r2SCAN run on PdKCs2Cl5F (#8) (remark: doubtful: two programs disagree under PBEsol) finished: mean distance from the Cs site to its first shell of neighbours = 3.375 Å